Computed values

ωB97X-D3(BJ) run on gaseous BCl(OtBu)⁺, singlet, cation of: (tert-butoxo)chloroboron finished: B-Cl internuclear distance = 1.645 angstrom, B-O internuclear distance = 1.219 angstrom, angle subtended at B by Cl and O = 180 °
PBE0-D3(BJ) run on gaseous BCl2(O2CH) finished: interatomic distance between the central boron atom and the chlorine atom of the ligand = 1.742 angstrom, closest B-O separation between the central atom and its ligands = 1.365 angstrom, longest center-to-ligand B-O distance = 2.923 angstrom, central B atomic charge from intrinsic atomic orbitals = 0.36 e, net atomic charge of the central boron atom by Bader partitioning = 2.19 e
ωB97X-D3(BJ) run on gaseous BClBr2⁻, doublet, anion of: dibromochloroborane finished: B-Cl internuclear distance = 1.831 angstrom, centre-to-ligand B–Br distance = 2.014 angstrom, θ(Br–B–Br) = 112 °, smallest Br–B–Cl bond angle = 112 °, largest bromine–boron–chlorine bond angle = 113 °
ωB97X-D3(BJ) run on gaseous BCl2(NSi2H6)⁻, doublet, anion of: dichloro(disilylamino)borane (remark: the ion is at best metastable) finished: centre-to-ligand B–Cl distance = 1.868 angstrom, B-N internuclear distance = 1.498 angstrom, θ(Cl–B–Cl) = 111 °, smallest Cl–B–N bond angle = 113 °, largest chlorine–boron–nitrogen bond angle = 115 °
ωB97X-D3(BJ) run on gaseous BCl2(Me-amd)⁺, doublet, cation of: dichloro(N,N'-dimethylacetamidinato)borane finished: centre-to-ligand B–Cl distance = 1.771 angstrom, centre-to-ligand B–N distance = 1.625 angstrom, θ(Cl–B–Cl) = 120 °, angle subtended at B by Cl and N = 113 °, θ(N–B–N) = 77 °
ωB97X-D3(BJ) run on saddle point for the gas-phase BCl₃ + BH₃ → BHCl₂ + BH₂Cl ligand-exchange reaction, reaction step 1 of 2 on the singlet potential energy surface finished: length of the B–Cl bond that is cleaved in the reaction = 1.78 angstrom, Mayer bond index of the B-Cl bond that the reaction cleaves = 1.12, length of the B–H bond that is cleaved in the reaction = 1.21 angstrom, Mayer bond index of the B-H bond that the reaction cleaves = 0.86, B–H distance (bond formed in the reaction) = 2.07 angstrom, Mayer bond order for the boron–hydrogen bond established in the course of the reaction = 0.10
PBE0-D3(BJ) run on gaseous BCl2(NEtMe) finished: interatomic distance between the central boron atom and the chlorine atom of the ligand = 1.769 angstrom, interatomic distance between the central boron atom and the nitrogen atom of the ligand = 1.387 angstrom, central B atomic charge from intrinsic atomic orbitals = 0.21 e, net atomic charge of the central boron atom by Bader partitioning = 2.11 e
PBE0-D3(BJ) run on gaseous [BCl2(OtBu)]2 finished: interatomic distance between the central boron atom and the chlorine atom of the ligand = 1.815 angstrom, interatomic distance between the central boron atom and the oxygen atom of the ligand = 1.510 angstrom, central B atomic charge from intrinsic atomic orbitals = 0.33 e, net atomic charge of the central boron atom by Bader partitioning = 2.20 e, central atom–central atom distance = 2.194 angstrom
ωB97X-D3(BJ) run on gaseous BCl⁺, doublet, cation of: boron monochloride finished: B-Cl internuclear distance = 1.598 angstrom
ωB97X-D3(BJ) run on product complex of the gas-phase ligand exchange BCl3 + Al(N(CH3)2)3 → BCl2N(CH3)2 + Al(N(CH3)2)2Cl, multiplicity: singlet finished: length of the B–Cl bond that is cleaved in the reaction = 4.12 angstrom, Mayer bond index of the B-Cl bond that the reaction cleaves = 0.00, length of the Al–N bond that is cleaved in the reaction = 1.95 angstrom, Mayer bond index of the Al-N bond that the reaction cleaves = 0.65, B–N distance (bond formed in the reaction) = 1.61 angstrom, Mayer bond order for the boron–nitrogen bond established in the course of the reaction = 0.84
ωB97X-D3(BJ) run on saddle point for the gas-phase BCl₃ + SiH₂I₂ → BCl₂I + SiH₂ClI ligand-exchange reaction, reaction path with spin multiplicity 1 finished: breaking B–Cl bond length = 1.97 angstrom, B-Cl Mayer bond order (breaking bond) = 0.79, breaking Si–I bond length = 2.75 angstrom, Si-I Mayer bond order (breaking bond) = 0.64, incipient B–I bond distance = 2.26 angstrom, Mayer bond order of the forming B-I bond = 0.90
ωB97X-D3(BJ) run on gaseous BClI2⁻, doublet, anion of: chlorodiiodoborane finished: B-Cl internuclear distance = 1.819 angstrom, centre-to-ligand B–I distance = 2.219 angstrom, angle subtended at B by Cl and I = 113 °, θ(I–B–I) = 112 °